HSE06 gives chalcopyrite ZnSnAs2 (space group I-42d) (-1% biaxial strain in the (001) plane) a lowest zone-center optical phonon frequency (negative if imaginary) of 65.42 cm^-1.
PBEsol predicts that Ti4AgAl5 intermetallic (space group P4/mmm) has a bulk modulus K of 119 GPa.